Calculated properties

Crystal & Symmetry & Theory & Mean atomic volume [Å^3/atom] \\
\hline
orthorhombic Li₂AuP & Cmcm, no. 63 & r²SCAN+rVV10 & 16.4 \\
KNaBe2F6 & P1 & r²SCAN+rVV10 & 13.1 \\
tetragonal La₂InGe₂ & P4/mbm, no. 127 & r2SCAN & 26.6 \\
rhombohedral LiCdInS₂ & R3m, no. 160 & r2SCAN & 22.2 \\
hexagonal Mo₄ReP₅ & P6̄m2, no. 187 & r2SCAN & 14.3 \\
trigonal Hg₃SiSe₂F₆ & P3̄m1, no. 164 & r²SCAN+D4 & 16.8 \\
tetragonal Li₂SrCd₂ & I4/mmm, no. 139 & r²SCAN+rVV10 & 26.0 \\
chalcopyrite CdSnAs₂ & - & r²SCAN+rVV10 & 28.0 \\
orthorhombic Na₂ThTi₃O₉ & Pnma, no. 62 & r2SCAN & 11.3 \\
hexagonal TbHgPb & P6₃mc, no. 186 & r2SCAN & 26.5 \\
orthorhombic RhPo₃ & Pnma, no. 62 & r²SCAN+D4 & 29.5 \\
cubic Mg₂ZnGa & Fm3̄m, no. 225 & PBEsol & 17.9 \\
hexagonal LuHSe & P6̄m2, no. 187 & r2SCAN & 15.7 \\
BaIn4Sn4 & I4/mmm & r²SCAN+rVV10 & 29.3 \\
rhombohedral CdSi(BO₃)₂ & R3̄, no. 148 & r2SCAN & 9.1 \\
KAlWO5 & P21/m & r2SCAN & 13.8 \\